According to r2SCAN+rVV10, C4H10DyN3O12 (space group P-1) has a valence-band separation E_v1 − E_v2 of 0.01 eV.
According to r2SCAN+rVV10, Cs2ThI6 (space group Fm-3m) has a valence-band separation E_v1 − E_v2 of 0.00 eV.